Crystal; Space group; System; Functional; Remark; Result
NiY2Ge3; P6/mmm; -3% equibiaxial strain in (11-20); DFT-PBEsol; -; "near-Fermi-level density of states (DOS, window half-width ≈ 0.4 eV) 0.394 states/eV per atom; ΔE vs. the undeformed cell 22.18 meV/atom; mean biaxial stress (tension positive) -6.380 GPa"
InTi2Hf2; Pmmm; -; DFT-r2SCAN; -; maximum first-shell Hf–neighbour separation r_max 3.267 Å
V2MnAl; P42/mmc; on the lattice of V2MoAl; DFT-r2SCAN; -; "spectral reflectance at 589 nm 67.38 %; refractive index at 589 nm 3.133; extinction coefficient at 589 nm 4.619; refractive index at 193 nm 1.386; extinction coefficient at 193 nm 1.957"
HfPb4Ba2O8; I4/mmm; pressurized to 9 GPa; N12-SX; -; calculated minimum direct energy gap 1.791 eV
AlGa3In4As8; P-4m2; -; DFT-HSE06; doubtful; "spectral reflectance at 589 nm 33.61 %; refractive index at 589 nm 3.719; extinction coefficient at 589 nm 0.372; refractive index at 193 nm 1.586"
Ta3HfCN2; Imm2; -; DFT-r2SCAN; -; mean atomic volume 12.3 Å^3/atom
Sc5Rh4Cu; P4/mmm; -; optPBE-vdW; -; mean atomic volume 17.0 Å^3/atom
BeSn2ZnTe4; C2/m; -3% biaxial strain in the (001) plane; DFT-PBEsol; -; "near-Fermi-level density of states (DOS, window half-width ≈ 0.2 eV) 0.290 states/eV per atom; ΔE vs. the undeformed cell 11.92 meV/atom; mean biaxial stress (tension positive) -2.593 GPa"